Computed values

O diffusion along the coincidence interface of Cu(111) with Al-terminated wurtzite AlN(0001), commensurate 13:9 interface supercell, rotated 13.9°, AlN strained -2.2%/-2.2% | r2SCAN meta-GGA (remark: this method missed its lab check; an idealized interface) | O interstitial migration barrier along [-101] 0.73 eV | O interstitial migration barrier along [1-21] 0.73 eV
O diffusion along the coincidence interface of Cu(111) with O-terminated α-quartz SiO2(0001), commensurate 4:1 interface supercell, rotated 0°, SiO2 strained 2.8%/2.8% | RPBE (remark: the same calculation in r2SCAN missed its lab check; an idealized interface; may depend on the cell's width) | O interstitial migration barrier along [1-21] 0.89 eV
volume diffusion of oxygen in iridium | r2SCAN meta-GGA (remark: this method missed its lab check) | interstitial O migration barrier 2.56 eV